Relaxed structures from a DFT study of one impact of a neutral 35 eV Ar atom on GaN(0001), with three Cl for every four top Ga atoms; incident along the normal, aimed at a point 0.1 Å from the middle of the widest gap between the top atoms, on a line that passes 0.89 Å from Ga 0.1 Å below the top and 0.96 Å from N 0.7 Å below the top

They can include metastable forms, forms that only their symmetry keeps from distorting, and reference structures, such as a clean host or a free molecule. Many lattices were held, and may come from another functional. Learned potentials proposed many of the starting structures, and made any amorphous part.

A slab after an impact (9 Cl, 72 Ga, 9 H and 72 N atoms), relaxed in r2SCAN with the first 33 atoms held:
162
Lattice="-5.5028 9.5311 0 -11.0056 0 0 0 0 30.7" pbc="T T F"
H -9.177 0.01 2
H -11.912 1.589 2
H -9.177 3.168 2
H -3.674 3.187 2
H -6.409 4.766 2
H -3.674 6.345 2
H -9.177 6.364 2
H -11.912 7.943 2
H -9.177 9.522 2
N -3.667 0.003 3.02
N -6.42 1.589 2.954
N -0.921 1.589 3.02
N -9.17 3.18 3.02
N -3.667 3.174 3.02
N -11.923 4.766 2.954
N -6.423 4.766 3.02
N -14.672 6.357 3.02
N -9.17 6.351 3.02
N -11.926 7.943 3.02
N -6.42 7.943 2.954
N -14.672 9.528 3.02
Ga -7.298 0.068 3.603
Ga -10.088 1.589 3.639
Ga -4.665 1.589 3.603
Ga -7.298 3.109 3.603
Ga -12.8 3.245 3.603
Ga -10.167 4.766 3.603
Ga -4.586 4.766 3.639
Ga -12.8 6.286 3.603
Ga -7.298 6.422 3.603
Ga -10.088 7.943 3.639
Ga -4.665 7.943 3.603
Ga -7.298 9.463 3.603
N -1.838 0.005 5.566
N -10.088 1.587 5.565
N -4.579 1.588 5.565
N -7.342 3.183 5.566
N -1.839 3.169 5.567
N -10.08 4.765 5.565
N -4.587 4.765 5.565
N -7.341 6.346 5.565
N -12.845 6.361 5.566
N -15.585 7.942 5.565
N -10.089 7.942 5.565
N -12.845 9.523 5.566
Ga -3.664 0.007 6.224
Ga -6.421 1.588 6.201
Ga -0.926 1.587 6.225
Ga -9.167 3.184 6.224
Ga -3.666 3.169 6.224
Ga -11.923 4.766 6.195
Ga -6.43 4.765 6.227
Ga -9.167 6.347 6.226
Ga -14.671 6.362 6.224
Ga -11.931 7.943 6.226
Ga -6.42 7.941 6.202
Ga -14.67 9.522 6.227
N -9.171 0.002 8.178
N -3.668 0.002 8.176
N -11.92 1.588 8.178
N -6.42 1.59 8.167
N -9.171 3.177 8.177
N -3.67 3.18 8.176
N -11.922 4.767 8.163
N -6.42 4.767 8.179
N -9.169 6.358 8.178
N -3.671 6.356 8.177
N -11.919 7.946 8.179
N -6.419 7.943 8.168
Ga -7.337 0.004 8.827
Ga -10.086 1.589 8.828
Ga -4.588 1.589 8.823
Ga -12.838 3.18 8.818
Ga -7.335 3.176 8.827
Ga -10.089 4.768 8.821
Ga -4.587 4.768 8.826
Ga -12.839 6.355 8.818
Ga -7.333 6.358 8.829
Ga -10.085 7.946 8.827
Ga -4.589 7.946 8.828
Ga -7.336 9.528 8.826
N -7.339 -0.001 10.784
N -10.082 1.587 10.781
N -4.59 1.588 10.776
N -7.336 3.177 10.785
N -1.834 3.172 10.769
N -10.086 4.769 10.773
N -4.589 4.771 10.778
N -12.845 6.358 10.769
N -7.334 6.356 10.788
N -10.082 7.945 10.781
N -4.594 7.953 10.787
N -7.341 9.523 10.784
Ga -9.17 0.001 11.448
Ga -3.67 0.007 11.439
Ga -6.421 1.587 11.436
Ga -0.913 1.58 11.412
Ga -9.173 3.18 11.427
Ga -3.673 3.179 11.409
Ga -11.924 4.768 11.4
Ga -6.421 4.766 11.439
Ga -9.169 6.355 11.429
Ga -3.675 6.364 11.418
Ga -11.917 7.942 11.416
Ga -6.424 7.941 11.456
N -11.937 4.77 13.343
N -9.161 0.005 13.406
N -3.672 0.021 13.392
N -6.421 1.585 13.387
N -0.903 1.566 13.361
N -9.178 3.192 13.379
N -3.679 3.188 13.361
N -6.417 4.759 13.392
N -14.689 6.384 13.37
N -9.168 6.355 13.382
N -11.905 7.935 13.37
N -6.432 7.935 13.415
Ga -10.082 1.6 14.04
Ga -4.591 1.608 14.05
Ga -7.342 3.169 14.035
Ga -1.831 3.163 13.959
Ga -10.115 4.779 14.015
Ga -4.575 4.786 14.024
Ga -12.853 6.356 13.996
Ga -10.07 7.947 14.033
Ga -12.818 9.517 14.034
Ga -1.841 0.002 14.053
Ga -7.344 6.336 14.055
Ga -4.598 7.962 14.061
N -1.818 3.121 15.885
N -12.885 6.358 15.943
N -1.867 0.006 16.009
N -10.05 1.632 15.998
N -4.608 1.679 16.02
N -7.364 3.143 15.973
N -10.184 4.808 15.976
N -4.549 4.849 15.974
N -7.35 6.273 16.027
N -15.646 8.044 16.032
N -10.017 7.957 15.979
N -12.759 9.465 15.989
Ga -9.104 0.065 16.644
Ga -11.906 1.578 16.617
Ga -9.19 3.256 16.625
Ga -3.625 3.266 16.612
Ga -6.382 4.689 16.614
Ga -12.026 4.755 16.588
Ga -11.858 7.859 16.595
Ga -3.694 0.06 16.663
Ga -6.443 1.588 16.716
Ga -9.194 6.335 16.702
Ga -14.69 6.453 16.661
Ga -6.493 7.936 16.687
Cl -8.019 1.007 18.537
Cl -13.353 4.174 18.478
Cl -11.141 6.852 18.519
Cl -5.698 3.705 18.55
Cl -8.986 4.288 18.62
Cl -7.269 7.574 18.727
Cl -4.287 0.421 18.752
Cl -11.582 1.343 18.76
Cl -14.683 7.138 18.755

A slab after an impact (9 Cl, 72 Ga, 9 H and 72 N atoms), relaxed in r2SCAN with the first 33 atoms held:
162
Lattice="-5.5028 9.5311 0 -11.0056 0 0 0 0 30.7" pbc="T T F"
H -9.177 0.01 2
H -11.912 1.589 2
H -9.177 3.168 2
H -3.674 3.187 2
H -6.409 4.766 2
H -3.674 6.345 2
H -9.177 6.364 2
H -11.912 7.943 2
H -9.177 9.522 2
N -3.667 0.003 3.02
N -6.42 1.589 2.954
N -0.921 1.589 3.02
N -9.17 3.18 3.02
N -3.667 3.174 3.02
N -11.923 4.766 2.954
N -6.423 4.766 3.02
N -14.672 6.357 3.02
N -9.17 6.351 3.02
N -11.926 7.943 3.02
N -6.42 7.943 2.954
N -14.672 9.528 3.02
Ga -7.298 0.068 3.603
Ga -10.088 1.589 3.639
Ga -4.665 1.589 3.603
Ga -7.298 3.109 3.603
Ga -12.8 3.245 3.603
Ga -10.167 4.766 3.603
Ga -4.586 4.766 3.639
Ga -12.8 6.286 3.603
Ga -7.298 6.422 3.603
Ga -10.088 7.943 3.639
Ga -4.665 7.943 3.603
Ga -7.298 9.463 3.603
N -1.838 0.006 5.564
N -10.089 1.587 5.564
N -4.578 1.587 5.564
N -7.342 3.183 5.565
N -1.839 3.169 5.565
N -10.08 4.765 5.565
N -4.587 4.764 5.564
N -7.341 6.346 5.564
N -12.845 6.361 5.566
N -15.584 7.942 5.564
N -10.088 7.941 5.564
N -12.844 9.523 5.565
Ga -3.664 0.007 6.223
Ga -6.42 1.588 6.196
Ga -0.926 1.587 6.223
Ga -9.167 3.183 6.224
Ga -3.665 3.168 6.223
Ga -11.923 4.765 6.194
Ga -6.429 4.765 6.224
Ga -9.166 6.346 6.223
Ga -14.672 6.361 6.224
Ga -11.931 7.942 6.224
Ga -6.42 7.942 6.197
Ga -14.67 9.523 6.225
N -9.171 0.002 8.175
N -3.667 0.002 8.174
N -11.92 1.588 8.175
N -6.42 1.589 8.163
N -9.17 3.176 8.175
N -3.669 3.179 8.174
N -11.922 4.765 8.162
N -6.419 4.766 8.176
N -9.169 6.357 8.175
N -3.671 6.356 8.176
N -11.92 7.945 8.176
N -6.42 7.945 8.163
Ga -7.336 0.004 8.822
Ga -10.087 1.589 8.826
Ga -4.588 1.589 8.821
Ga -12.838 3.178 8.819
Ga -7.334 3.175 8.824
Ga -10.089 4.767 8.818
Ga -4.586 4.767 8.824
Ga -12.839 6.353 8.815
Ga -7.333 6.358 8.824
Ga -10.085 7.945 8.824
Ga -4.59 7.947 8.824
Ga -7.335 9.529 8.825
N -7.338 0.002 10.773
N -10.083 1.588 10.776
N -4.587 1.589 10.772
N -7.333 3.177 10.78
N -1.833 3.167 10.772
N -10.085 4.766 10.767
N -4.585 4.767 10.773
N -12.84 6.355 10.762
N -7.332 6.355 10.777
N -10.078 7.947 10.774
N -4.593 7.951 10.779
N -7.334 9.527 10.781
Ga -9.169 0.002 11.433
Ga -3.663 0.009 11.428
Ga -11.913 1.579 11.425
Ga -6.417 1.586 11.425
Ga -9.171 3.177 11.42
Ga -3.67 3.177 11.412
Ga -11.923 4.763 11.398
Ga -6.418 4.768 11.426
Ga -14.676 6.362 11.404
Ga -9.166 6.353 11.414
Ga -11.917 7.944 11.401
Ga -6.424 7.94 11.447
N -11.932 4.754 13.339
N -11.893 7.937 13.347
N -9.156 0.005 13.384
N -3.656 0.03 13.38
N -11.894 1.568 13.376
N -6.414 1.58 13.379
N -9.171 3.183 13.373
N -3.671 3.185 13.368
N -6.406 4.771 13.38
N -9.163 6.348 13.367
N -14.675 6.384 13.352
N -6.434 7.934 13.401
Ga -4.586 1.605 14.05
Ga -7.33 3.177 14.01
Ga -1.827 3.154 13.982
Ga -10.107 4.769 14.001
Ga -4.564 4.794 14.011
Ga -12.835 6.355 13.961
Ga -15.599 7.963 14.037
Ga -10.055 7.954 13.999
Ga -12.819 9.507 14.018
Ga -1.83 0.002 14.057
Ga -10.065 1.59 14.058
Ga -7.342 6.34 14.059
N -1.815 3.101 15.919
N -7.32 3.18 15.945
N -12.828 6.354 15.907
N -9.994 7.978 15.935
N -1.821 0.005 16.017
N -9.995 1.598 16.033
N -4.595 1.669 16.033
N -10.17 4.769 15.952
N -4.529 4.866 15.965
N -7.364 6.292 16.042
N -15.627 8.018 15.979
N -12.759 9.451 15.971
Ga -6.448 1.588 16.627
Ga -9.135 3.244 16.625
Ga -3.631 3.274 16.622
Ga -12.008 4.741 16.573
Ga -6.369 4.724 16.64
Ga -14.629 6.464 16.596
Ga -11.823 7.866 16.569
Ga -3.651 0.056 16.659
Ga -11.858 1.568 16.652
Ga -9.228 6.318 16.655
Ga -6.448 7.927 16.67
Ga -14.568 9.528 16.712
Cl -7.718 1.22 18.54
Cl -13.325 4.374 18.472
Cl -10.917 6.87 18.471
Cl -14.251 7.635 18.534
Cl -5.578 3.868 18.577
Cl -8.878 4.336 18.587
Cl -3.921 0.389 18.794
Cl -11.475 1.517 18.796
Cl -6.705 7.551 18.805
